Pt2Be2ZnS5 in I-4m2 by HSEsol → magnetic moment 0.00 μB/atom